DFT results

## Sc8Co6GaGe in I4/mmm
rMS-RPBEl results
remark: doubtful: it includes the strain energy of another functional's geometry
formation energy referenced to the P4/mmm phases of Sc4Co3Ga and Sc4Co3Ge: -4.541 meV/atom